formula  system  functional  remark  effective Bader charge at the TS geometry of the Ta atom taking part in the reaction [e]  effective Bader charge at the TS geometry of the Cl atom taking part in the reaction [e]  effective Bader charge at the TS geometry of the O atom taking part in the reaction [e]  effective Bader charge at the TS geometry of the H atom taking part in the reaction [e]
hydroxylated α-Al2O3(0001), with 15.3 bridging OH per nm²  reaction O-TaCl4* + H2O → O-TaCl3(OH)* + HCl (co-reactant's ligand exchange; following O-H* + TaCl5 → O-TaCl4* + HCl; the grafted Ta is bonded to one O and two OH of the surface), 1.37 nm² cell  r2SCAN+rVV10  charges from the smooth valence density  2.76  -0.74  -1.28  0.66